r2SCAN meta-GGA run on cubic Ti-Rh-Zn compound Ti₆RhZn in Pm3̄, #200 finished: formation energy from the elements = -0.28 eV/atom